Computed values

crystal & space group & case & functional & remark & result \\
\hline
SnPt2STe2Se3 & Cm & - & optB88-vdW & doubtful: it includes the strain energy of another functional's geometry & E_f -0.30 eV per atom \\
(100)-oriented ordered In0.6Al0.4P0.2As0.8 surface & Imm2 & 6.2 Å film & SevenNet-0 (machine-learned potential) & - & surface energy γ 0.50 J/m^2 \\